First-principles data

We ran PBEsol on Ca2LaNbO6 (R3, rhombohedral) ((0001) biaxial strain, ε = -2%) (remark: without LO-TO splitting) and found that its highest-frequency Γ mode without LO–TO splitting is 727 cm-1.
When Cd3HgTe4 (R3m, rhombohedral) (under an applied pressure of 2 GPa) is calculated with Stillinger-Weber (force field) (remark: without LO-TO splitting), the highest-frequency Γ mode without LO–TO splitting is 210 cm-1.
When Zn2ScNO2 (Cmc2_1, orthorhombic) is calculated with HSE06 (remark: without LO-TO splitting), the highest-frequency Γ mode without LO–TO splitting is 620 cm-1.
We ran BEEF-vdW on Hf2SiN (P63/mmc) (remark: without LO-TO splitting) and found that its highest-frequency Γ mode without LO–TO splitting is 513 cm-1.